When ZnCdGe2As4 (space group I-4) is calculated with DFT (PBE), the mean atomic volume is 25.0 Å3/atom.
We ran r2SCAN meta-GGA on the neutral Sn self-interstitial in TaSnS$_{4}$ (space group P2/m) (24-atom supercell, referenced to the pure elements) (remark: doubtful: it includes the strain energy of another functional's geometry) and found that its formation energy E$_{f}$ is 1.17 eV.
We ran HSE06@PBE on a 2D sheet of 4H-cadmium iodide (1L) and found that its valence band maximum below the vacuum level is 6.85 eV.
When Ga3AsP2 (space group Cmc21) is calculated with r2SCAN meta-GGA (remark: doubtful: it includes the strain energy of another functional's geometry), the formation energy per atom is -0.48 eV per atom.
We ran DFT (PBEsol) on a substitutional Ni impurity at the Co site in fluorite-type cobalt disilicide (1 out of 8) (remark: doubtful: it includes the strain energy of another functional's geometry) and found that its substitution energy E$_{sub}$ is 0.04 eV.
When the (110) surface plane of B1 zirconium nitride (thickness t = 11.3 Å) is calculated with AM05, the E$_{vac}$ − E$_{F}$ is 2.15 eV. In the lab, ZrN (Fm-3m) shows a work function of 3.9 eV.
We ran PET-OMAD-S (machine-learned potential) on the (110) surface plane of fcc silver (thickness t = 13.2 Å) and found that its surface formation energy is 1.24 J/m2. In experiments on Ag (Fm-3m), the mean surface energy is 1.14 J/m² (crystal-vapour).
We ran revPBE+D3(BJ) on neutral Se on the Te site (next to 2 Bi and 1 Sb) in BiSb$_{3}$Se$_{3}$Te$_{3}$ (space group Pm) (40-atom supercell) and found that its calculated largest spacing between adjacent energy levels near the Fermi level is 0.275 eV and its calculated energy gap between occupied and unoccupied states is 0.275 eV.
When a substitutional As impurity at the S site (3-fold site) in PbZnS$_{2}$ (space group R3m) (1 out of 14) is calculated with r²SCAN+rVV10, the lattice parameter a is 3.903 angstrom, the unit cell dimension c is 21.75 angstrom, the average nearest-neighbor distance at the 3-coordinate dopant site is 2.452 angstrom and the lattice volume change on a per-atom basis is 0.843 %.
We ran PBE+D3(BJ) on a substitutional Bi impurity at the Te site (site 4 of 5) in In$_{2}$Sb$_{2}$SeTe$_{5}$ (space group Cm) (x_Bi = 20%) and found that its lattice parameter a is 19.01 angstrom, its length of lattice vector b is 4.233 angstrom, its unit cell dimension c is 7.558 angstrom, its average nearest-neighbor distance at the 3-coordinate dopant site is 3.104 angstrom and its lattice volume change on a per-atom basis is 0.573 %.
When the (11-20) surface of MgCdSe2 (space group R-3m) (7.9 Å film) is calculated with DFT (PBEsol), the average nearest-neighbor distance ⟨d$_{NN}$⟩ is 2.597 angstrom, the film thickness measured between the outermost atomic centers is 6.210 angstrom and the minimum atomic pair distance r$_{min}$ is 2.545 angstrom.
When AlIn2GaTe4 (space group I222) is calculated with r2SCAN meta-GGA, the mean atomic volume is 30.8 Å3/atom.
When the (0001) surface plane of WCoAl (space group P3$_{1}$12) (thickness t = 4.3 Å) is calculated with r2SCAN meta-GGA, the E$_{vac}$ − E$_{F}$ is 4.60 eV.
When InAlS$_{3}$ (space group R3c) is calculated with r2SCAN meta-GGA, the Voigt–Reuss–Hill shear modulus is 40.65 GPa, the isotropic Young's modulus in the Voigt–Reuss–Hill (VRH) scheme is 106.2 GPa, the elastic constant C$_{11}$ is 160.4 GPa, the elastic constant C$_{12}$ is 75.51 GPa, the elastic constant C$_{13}$ is 51.90 GPa and the elastic constant C$_{33}$ is 146.8 GPa.
We ran r2SCAN meta-GGA on a substitutional Cd impurity at the Al site in LuAP (LuAlO$_{3}$) (space group R3c) (x_Cd = 25%) and found that its lattice parameter a is 5.325 angstrom, its unit cell dimension c is 13.71 angstrom, its average nearest-neighbor distance at the 6-coordinate dopant site is 2.221 angstrom and its lattice volume change on a per-atom basis is 12.36 %.
We ran HSE06@PBE on the (110) surface of RbKCl2 (space group P4/mmm) (13.1 Å film) and found that its valence band maximum below the vacuum level is 7.09 eV.